Computed values

## gas-phase dissociative electron attachment e⁻ + InCl(NMe2)2 → InCl(NMe2) + NMe2⁻
PBE0-D3(BJ)//ωB97X-D3(BJ) results
remark: not checked against measurements
reaction threshold energy from thermochemistry at 0 K: 1.60 eV

## dissociative (e,2e) reaction of gas-phase Mo(O$_{2}$CH)$_{3}$ leading to neutral Mo(O$_{2}$CH)$_{2}$ and structurally rearranged O$_{2}$CH⁺
B2GP-PLYP-D3(BJ)//ωB97X-D3(BJ) results
remark: not checked against measurements
reaction threshold energy from thermochemistry at 0 K: 11.64 eV

## gas-phase dissociative electron attachment e⁻ + InMe2Et → InMeEt⁻ + CH3
r²SCAN-D4//ωB97X-D3(BJ) results
remark: not checked against measurements
reaction threshold energy from thermochemistry at 0 K: 1.21 eV

## gas-phase reaction e + GeHF$_{3}$ → GeF$_{3}$ + H⁺ + 2e
r²SCAN-D4//ωB97X-D3(BJ) results
remark: not checked against measurements
reaction threshold energy from thermochemistry at 0 K: 17.07 eV